First-principles data

When a Zn interstitial in β-Si3N4 (charge state +2) is calculated with GGA-PBEsol (remark: rough, as an atom is too loosely held to be harmonic), the Zn–N stretching force constant for the 3 nearest N neighbors is 1.0 eV/Å².